LaSe2 (space group P21/c, no. 14) by DFT-r2SCAN -> volume 26 Å³/atom
CuNi2O4 (space group Fd-3m) by DFT-r2SCAN -> volume 10 Å³/atom